[BEEF-vdW] TlIrS₂ (P6₃/mmc): elastic stiffness constant C33 = 55.07 GPa, elastic stiffness constant C44 = 13.81 GPa, Poisson's ratio (Voigt–Reuss–Hill average) = 0.346, longitudinal wave velocity of the polycrystalline aggregate = 3.172 km/s, transverse sound velocity vt of the polycrystalline aggregate = 1.540 km/s, Debye temperature from elastic constants = 185.6 K
[r2SCAN meta-GGA] ordered Mg₀.₂₅Cd₀.₂₅Hg₀.₅S (P4mm) (remark: doubtful): formation energy from the elements = -0.59 eV per atom
[r2SCAN meta-GGA] ordered Hg₀.₂₅Cd₀.₇₅S₀.₇₅Te₀.₂₅ (R3m): V/N = 27.8 A^3/atom
[HSE06 hybrid DFT] C₆H₂₃N₃NiO₇Se (P1̄), on the lattice of C6H23N3NiO7S: theoretical energy gap = 4.22 eV
[r2SCAN meta-GGA] Hf₄MnFe₃ (P4/mmm), at 8 GPa: V/N = 14.7 A^3/atom
[HSE06+D3] O (P4₂/mnm): maximum spin magnetic moment on a single atom = 0.830 μ_B
[SOGGA] eta-AuSn₄ (Ccce): mean density of states in a window of roughly ±0.2 eV centred on EF = 0.448 states/eV per atom
[DFT (PBEsol)] Co₃Ni₂GeSi₄ (Amm2): V/N = 10.9 A^3/atom